Simulation summary

Ba$_{2}$BiTaO$_{6}$ in C2/m, No. 12, biaxial ε$_{∥}$ = +3%, (100) plane; DFT (r2SCAN); volume 16.4 Å³ per atom